DFT results

Formula  Case  Theory  Remark  Result
non-crystalline Si<sub>3</sub>N<sub>4</sub> with 4.3 surface NH<sub>2</sub> and 4.3 surface NH per square nanometer  reaction [C2H3O2]* + Ru(dmpd)2 → dmpd* + [C2H3O2]Ru(dmpd) (Ru(dmpd)2 = bis(2,4-dimethylpentadienyl)ruthenium) at a full inhibitor layer of acetic acid (bound by AcOH + NH2* → C2H3O2* + NH3; 4.3 per nm²), less one molecule per cell,, 1.16 nm² cell, gas at 10 Pa  transition-state theory on rev-vdW-DF2//r2SCAN+rVV10  not checked against measurements; from a constrained structure, not a true saddle; its edge-sharing tetrahedra may be unusually reactive; one patch of a glass that a learned potential made; the final products' energy is unknown; the slab has a lower form; with estimated vibrations  log10 of the net rate per site in s⁻¹ at 150 °C, ignoring competing reactions -47.7; log10 of the net rate per site in s⁻¹ at 250 °C, ignoring competing reactions -39.0; log10 of the net rate per site in s⁻¹ at 350 °C, ignoring competing reactions -33.1
OH-terminated amorphous SiO<sub>2</sub> (4.1 OH nm⁻²)  reaction [CHO2]* + Hf(NMe2)4 → NMe2* + [CHO2]Hf(NMe2)3 (Hf(NMe2)4 = tetrakis(dimethylamido)hafnium) at a full inhibitor layer of HCOOH (bound by HCOOH + OH* → CHO2* + H2O; 4.1 per nm²), less one molecule per cell,, 1.45 nm² cell, gas at 10 Pa  transition-state theory on HSE06-D3(BJ)//r2SCAN+rVV10  not checked against measurements; a higher saddle may lie on the way; one patch of a glass that a learned potential made; the slab has a lower form; with estimated vibrations  log10 of the net rate per site in s⁻¹ at 150 °C, ignoring competing reactions -7.7; log10 of the net rate per site in s⁻¹ at 250 °C, ignoring competing reactions -7.2; log10 of the net rate per site in s⁻¹ at 350 °C, ignoring competing reactions -6.9
W (110), bare  reaction [C8H18O3P]* + Mo(CO)6 → [C8H18O3P]Mo(CO)5* + CO at a full inhibitor layer of octylphosphonic acid (bound by OctPO3H2 → PC8H18O3* + ½ H2; 5.4 per nm²), less one molecule per cell,, 1.48 nm² cell, gas at 10 Pa  transition-state theory on optB88-vdW//r2SCAN+rVV10  not checked against measurements; from a constrained structure, not a true saddle; the final products' energy is unknown; the reference layer relaxed to a lower form; with estimated vibrations  log10 of the net rate per site in s⁻¹ at 150 °C, ignoring competing reactions -55.1; log10 of the net rate per site in s⁻¹ at 250 °C, ignoring competing reactions -45.1; log10 of the net rate per site in s⁻¹ at 350 °C, ignoring competing reactions -38.3
Ru (0001), bare  reaction MoCl5 → MoCl4* + Cl* at a full inhibitor layer of aniline (bound by aniline → C6H6N* + ½ H2; 1.9 per nm²), 1.57 nm² cell, gas at 10 Pa  transition-state theory on optB88-vdW//r2SCAN+rVV10  not checked against measurements; an unconfirmed saddle; other bonds change too; the inhibitors move aside, over an unknown barrier; with estimated vibrations  log10 of the net rate per site in s⁻¹ at 250 °C, ignoring competing reactions 4.1; log10 of the net rate per site in s⁻¹ at 400 °C, ignoring competing reactions 4.0; log10 of the net rate per site in s⁻¹ at 550 °C, ignoring competing reactions 3.7